First-principles data

Within ωB97M-V//ωB97X-D3(BJ), the gas-phase dissociative electron attachment e⁻ + BCl(OH2) → B(OH2)⁻ (as loosely held pieces) + Cl (remark: not checked against measurements) is found to have a thermochemical threshold energy at 0 K of -0.55 eV.
Within CCSD(T)//ωB97X-D3(BJ), the capture of a free electron by vapor-phase InCl2(NSi2H6) with dissociation to InCl2⁻ + NSi2H6 (remark: not checked against measurements) is found to have a thermochemical threshold energy at 0 K of 0.01 eV.
the gas-phase dissociative electron attachment e⁻ + GaH3(py) → GaH2(py) + H⁻ (py: pyridine) was studied in ωB97M-V//ωB97X-D3(BJ) (remark: not checked against measurements), where its thermochemical threshold energy at 0 K equals 2.70 eV.
the gas-phase electron-impact dissociative ionization e + WHF5 → WF5⁺ + H + 2e was studied in r²SCAN-D4//ωB97X-D3(BJ) (remark: not checked against measurements), where its thermochemical threshold energy at 0 K equals 10.94 eV.
Within CCSD(T)//ωB97X-D3(BJ), dissociative electron attachment to gas-phase IrFCl yielding IrCl⁻ + F (remark: not checked against measurements; a ground state's spin is unsure) is found to have a thermochemical threshold energy at 0 K of 2.69 eV.
the reaction Ta(NH2)2(g) + e⁻ → Ta(NH2)⁺(g) + NH2(g) + 2e⁻ was studied in CCSD(T)//ωB97X-D3(BJ) (remark: not checked against measurements; a ground state's spin is unsure), where its thermochemical threshold energy at 0 K equals 11.37 eV.
Within PBE0-D3(BJ)//ωB97X-D3(BJ), the gas-phase dissociative ionization e⁻ + SnMe3(SiMe3) → SnMe2(SiMe3)⁺ + CH3 + 2 e⁻ (remark: not checked against measurements) is found to have a thermochemical threshold energy at 0 K of 8.73 eV.
Within B2GP-PLYP-D3(BJ)//ωB97X-D3(BJ), the gas-phase ion-pair formation e⁻ + GeMe3(NCO) → GeMe2(NCO)⁺ + CH3⁻ + e⁻ (remark: not checked against measurements) is found to have a thermochemical threshold energy at 0 K of 10.23 eV.
Within CCSD(T)//ωB97X-D3(BJ), the gas-phase ion-pair formation e⁻ + AlBr3(NCMe) → AlBr3⁻ + MeCN⁺ + e⁻ (NCMe: acetonitrile) (remark: not checked against measurements) is found to have a thermochemical threshold energy at 0 K of 11.80 eV.
Within B2GP-PLYP-D3(BJ)//ωB97X-D3(BJ), the gas-phase dissociative electron attachment e⁻ + GeCl2(NEt2) → GeCl(NEt2) + Cl⁻ (remark: not checked against measurements) is found to have a thermochemical threshold energy at 0 K of -1.56 eV.
the gas-phase ion-pair formation e⁻ + Ta(iPr)Cl4 → TaCl4⁻ + iPr⁺ + e⁻ was studied in PBE0-D3(BJ)//ωB97X-D3(BJ) (remark: not checked against measurements; a ground state's spin is unsure), where its thermochemical threshold energy at 0 K equals 7.60 eV.
Within PBE0-D3(BJ)//ωB97X-D3(BJ), the gas-phase dissociative electron attachment e⁻ + ZrCl3(StBu) → ZrCl2(StBu) + Cl⁻ (remark: not checked against measurements) is found to have a thermochemical threshold energy at 0 K of 1.45 eV.
the gas-phase electron-impact dissociative ionization e + AsBr2 → AsBr⁺ + Br + 2e was studied in ωB97M-V//ωB97X-D3(BJ) (remark: not checked against measurements), where its thermochemical threshold energy at 0 K equals 11.21 eV.
Within r²SCAN-D4//ωB97X-D3(BJ), the gas-phase dissociative electron attachment e⁻ + BCl2Br → BClBr + Cl⁻ (remark: not checked against measurements) is found to have a thermochemical threshold energy at 0 K of 1.34 eV.
Within ωB97M-V//ωB97X-D3(BJ), the gas-phase dissociative ionization e⁻ + GaCl(NMe2) → GaCl⁺ + NMe2 + 2 e⁻ (remark: not checked against measurements) is found to have a thermochemical threshold energy at 0 K of 10.66 eV.
Within B2GP-PLYP-D3(BJ)//ωB97X-D3(BJ), the gas-phase ion-pair formation e⁻ + NbH5 → NbH4⁺ (rearranged) + H⁻ + e⁻ (remark: not checked against measurements) is found to have a thermochemical threshold energy at 0 K of 9.46 eV.
the gas-phase dissociative ionization e⁻ + Ta(NtBu) → Ta + NtBu⁺ (rearranged) + 2 e⁻ was studied in CCSD(T)//ωB97X-D3(BJ) (remark: not checked against measurements; an atom's spin-orbit lowering may be too small), where its thermochemical threshold energy at 0 K equals 12.06 eV.
Within PBE0-D3(BJ)//ωB97X-D3(BJ), the gas-phase ion-pair formation e⁻ + In(vinyl)2 → In(vinyl)⁺ + C2H3⁻ + e⁻ (remark: not checked against measurements) is found to have a thermochemical threshold energy at 0 K of 8.26 eV.
the gas-phase dissociative electron attachment e⁻ + Sr(allyl)2 → Sr(allyl) + allyl⁻ was studied in PBE0-D3(BJ)//ωB97X-D3(BJ) (remark: not checked against measurements), where its thermochemical threshold energy at 0 K equals 1.91 eV.
dissociative electron attachment to gas-phase SiF2I2 yielding SiF2I⁻ + I was studied in ωB97M-V//ωB97X-D3(BJ) (remark: not checked against measurements), where its thermochemical threshold energy at 0 K equals 0.15 eV.
I⁻ formation from gaseous WI3 by electron-induced ion-pair dissociation, leaving WI2⁺ was studied in CCSD(T)//ωB97X-D3(BJ) (remark: not checked against measurements), where its thermochemical threshold energy at 0 K equals 7.68 eV.
the gas-phase ion-pair formation e⁻ + i-C3F7CN → i-C3F7⁺ + CN⁻ + e⁻ (parent molecule: heptafluoroisobutyronitrile) was studied in r²SCAN-D4//ωB97X-D3(BJ) (remark: not checked against measurements), where its thermochemical threshold energy at 0 K equals 10.70 eV.
F⁻ formation from gaseous SeO2F by electron-induced ion-pair dissociation, leaving SeO2⁺ was studied in CCSD(T)//ωB97X-D3(BJ) (remark: not checked against measurements), where its thermochemical threshold energy at 0 K equals 10.07 eV.
the gas-phase dissociative ionization e⁻ + MoCl5(OMe2) → MoCl4(OMe2)⁺ + Cl + 2 e⁻ was studied in B2GP-PLYP-D3(BJ)//ωB97X-D3(BJ) (remark: not checked against measurements), where its thermochemical threshold energy at 0 K equals 9.93 eV.